Calculated properties

compound  space group  case  method  remark  result
interstitial B at the Σ9 (114)[1-10] symmetric tilt grain boundary in bcc Mo  -  one B atom per 0.21 nm² of boundary, pulled along its normal at 0 K with the lateral lattice held, 36-site bicrystal 4.5 Å across at its narrowest with boundaries 14 Å apart  GGA-PBEsol  not checked against measurements; usually a few % past an instability  ideal tensile strength (the highest normal stress) 41.9 GPa
GaN  P63mc  wurtzite structure, under a constant hydrostatic tension of 2 GPa, in tension along [0001], other stresses relaxed, stress and strain counted from the hydrostatic state  RPBE  not checked against measurements  ideal tensile strength (first peak of the true stress) 23.7 GPa; engineering tensile strain at the peak stress 11.6 %
TiSi2  Fddd  C54 structure, axes b < a < c, in tension along [101], other stresses relaxed  GGA-PBEsol  the same calculation in r2SCAN missed its lab check  ideal tensile strength (first peak of the true stress) 22.7 GPa
GaP  #216  in tension along [110], other stresses relaxed  RPBE  the same calculation in r2SCAN missed its lab check  ideal tensile strength (first peak of the true stress) 14.4 GPa
Al  #225  under a constant hydrostatic pressure of 8 GPa, in tension along [100], other stresses relaxed, stress and strain counted from the hydrostatic state  r²SCAN  not checked against measurements; in r2SCAN an instability sets in before the peak  ideal tensile strength (first peak of the true stress) 23.3 GPa; engineering tensile strain at the peak stress 35 %
Ru  P63/mmc  under a constant hydrostatic pressure of 8 GPa, in tension along [2-1-10], other stresses relaxed, stress and strain counted from the hydrostatic state  GGA-PBEsol  not checked against measurements  ideal tensile strength (first peak of the true stress) 35.0 GPa; engineering tensile strain at the peak stress 12.5 %
InP  #216  under a constant hydrostatic tension of 2 GPa, in tension along [100], other stresses relaxed, stress and strain counted from the hydrostatic state  RPBE  not checked against measurements  ideal tensile strength (first peak of the true stress) 13.9 GPa; engineering tensile strain at the peak stress 35 %
ZnO  #186  wurtzite structure, in tension along [10-10], other stresses relaxed  RPBE  the same calculation in r2SCAN missed its lab check  ideal tensile strength (first peak of the true stress) 19.4 GPa